First-principles data

Fe3MnHf4(110) surface (P4/mmm, tetragonal), film thickness 8.8 Å
functional: GGA-PBEsol
theoretical energy gap: 0.00 eV